Simulation summary

Formula, Symmetry, Method, Result
NaCuZr2F11, P-1, DFT (r2SCAN), 44 component of the elastic stiffness tensor in Voigt notation 32.9 GPa; 55 component of the elastic stiffness tensor in Voigt notation 39.7 GPa; 66 component of the elastic stiffness tensor in Voigt notation 48.0 GPa; 14 component of the elastic stiffness tensor in Voigt notation -4.0 GPa; 15 component of the elastic stiffness tensor in Voigt notation -2.8 GPa; 16 component of the elastic stiffness tensor in Voigt notation -5.0 GPa
Ba-Pt-Sn compound Ba3Pt2Sn4, C2/m, DFT (r2SCAN), 46 component of the elastic stiffness tensor in Voigt notation -2.3 GPa
Ti-Rh-Zn compound Ti5Rh6Zn, Immm, DFT (r2SCAN), 44 component of the elastic stiffness tensor in Voigt notation 67.1 GPa; 55 component of the elastic stiffness tensor in Voigt notation 98.7 GPa; 66 component of the elastic stiffness tensor in Voigt notation 73.8 GPa
sodium barium copper oxide (NaBa2Cu3O6), Fmmm, DFT (r2SCAN), 11 component of the elastic stiffness tensor in Voigt notation 128 GPa; 12 component of the elastic stiffness tensor in Voigt notation 45.0 GPa; 13 component of the elastic stiffness tensor in Voigt notation 71.0 GPa; 22 component of the elastic stiffness tensor in Voigt notation 167 GPa; 23 component of the elastic stiffness tensor in Voigt notation 41.1 GPa; 33 component of the elastic stiffness tensor in Voigt notation 122 GPa
indium gallium aluminum sulfide (InGaAl2S6), C2/c, DFT (r2SCAN), 44 component of the elastic stiffness tensor in Voigt notation 15.7 GPa; 55 component of the elastic stiffness tensor in Voigt notation 27.7 GPa; 66 component of the elastic stiffness tensor in Voigt notation 21.3 GPa; 15 component of the elastic stiffness tensor in Voigt notation 11.7 GPa; 25 component of the elastic stiffness tensor in Voigt notation 4.5 GPa; 35 component of the elastic stiffness tensor in Voigt notation -6.0 GPa
La-Y-Ga compound LaY2Ga, P4/mmm, DFT (r2SCAN), 11 component of the elastic stiffness tensor in Voigt notation 76.5 GPa; 12 component of the elastic stiffness tensor in Voigt notation 22.3 GPa; 13 component of the elastic stiffness tensor in Voigt notation 35.2 GPa; 33 component of the elastic stiffness tensor in Voigt notation 63.3 GPa; 44 component of the elastic stiffness tensor in Voigt notation 45.1 GPa; 66 component of the elastic stiffness tensor in Voigt notation 30.2 GPa
La-Rh-Ag compound La8RhAg2, C2/m, DFT (r2SCAN), 46 component of the elastic stiffness tensor in Voigt notation 1.5 GPa
yttrium cobalt silicide (Y2CoSi2), C2/m, DFT (r2SCAN), 44 component of the elastic stiffness tensor in Voigt notation 78.1 GPa; 55 component of the elastic stiffness tensor in Voigt notation 62.5 GPa; 66 component of the elastic stiffness tensor in Voigt notation 81.0 GPa; 15 component of the elastic stiffness tensor in Voigt notation -11.7 GPa; 25 component of the elastic stiffness tensor in Voigt notation 3.5 GPa; 35 component of the elastic stiffness tensor in Voigt notation -2.3 GPa
cinnabar-type mercuric telluride, -, r2SCAN+rVV10, 11 component of the elastic stiffness tensor in Voigt notation 43.4 GPa; 12 component of the elastic stiffness tensor in Voigt notation 11.9 GPa; 13 component of the elastic stiffness tensor in Voigt notation 20.6 GPa; 33 component of the elastic stiffness tensor in Voigt notation 51.0 GPa; 44 component of the elastic stiffness tensor in Voigt notation 19.0 GPa; 14 component of the elastic stiffness tensor in Voigt notation 10.0 GPa
Ti3Rh2Au3, P-62m, DFT (r2SCAN), 11 component of the elastic stiffness tensor in Voigt notation 286 GPa; 12 component of the elastic stiffness tensor in Voigt notation 144 GPa; 13 component of the elastic stiffness tensor in Voigt notation 116 GPa; 33 component of the elastic stiffness tensor in Voigt notation 253 GPa; 44 component of the elastic stiffness tensor in Voigt notation 57.1 GPa
NdRuSi3, I4mm, DFT (r2SCAN), 11 component of the elastic stiffness tensor in Voigt notation 202 GPa; 12 component of the elastic stiffness tensor in Voigt notation 77.1 GPa; 13 component of the elastic stiffness tensor in Voigt notation 87.8 GPa; 33 component of the elastic stiffness tensor in Voigt notation 223 GPa; 44 component of the elastic stiffness tensor in Voigt notation 68.2 GPa; 66 component of the elastic stiffness tensor in Voigt notation 66.7 GPa
Mo3Cr3C, Fd-3m, DFT (r2SCAN), 11 component of the elastic stiffness tensor in Voigt notation 400 GPa; 12 component of the elastic stiffness tensor in Voigt notation 125 GPa; 44 component of the elastic stiffness tensor in Voigt notation 114 GPa
Ag4S2F3, C2/c, DFT (r2SCAN), 11 component of the elastic stiffness tensor in Voigt notation 101 GPa; 12 component of the elastic stiffness tensor in Voigt notation 54.0 GPa; 13 component of the elastic stiffness tensor in Voigt notation 72.5 GPa; 22 component of the elastic stiffness tensor in Voigt notation 62.3 GPa; 23 component of the elastic stiffness tensor in Voigt notation 60.0 GPa; 33 component of the elastic stiffness tensor in Voigt notation 97.3 GPa
K2BiWO4(PO4), Ibca, DFT (r2SCAN), 11 component of the elastic stiffness tensor in Voigt notation 109 GPa; 12 component of the elastic stiffness tensor in Voigt notation 37.9 GPa; 13 component of the elastic stiffness tensor in Voigt notation 22.5 GPa; 22 component of the elastic stiffness tensor in Voigt notation 117 GPa; 23 component of the elastic stiffness tensor in Voigt notation 27.2 GPa; 33 component of the elastic stiffness tensor in Voigt notation 86.6 GPa
uranium vanadium oxide (UV3O10), P-1, r2SCAN+U, 44 component of the elastic stiffness tensor in Voigt notation 40.6 GPa; 55 component of the elastic stiffness tensor in Voigt notation 38.9 GPa; 66 component of the elastic stiffness tensor in Voigt notation 86.4 GPa; 14 component of the elastic stiffness tensor in Voigt notation 0.4 GPa; 15 component of the elastic stiffness tensor in Voigt notation 6.0 GPa; 16 component of the elastic stiffness tensor in Voigt notation 5.5 GPa
barium zinc fluoride (Ba2Zn3F10), C2/m, DFT (r2SCAN), 44 component of the elastic stiffness tensor in Voigt notation 36.6 GPa; 55 component of the elastic stiffness tensor in Voigt notation 28.1 GPa; 66 component of the elastic stiffness tensor in Voigt notation 32.3 GPa; 15 component of the elastic stiffness tensor in Voigt notation -2.3 GPa; 25 component of the elastic stiffness tensor in Voigt notation 3.3 GPa; 35 component of the elastic stiffness tensor in Voigt notation 5.9 GPa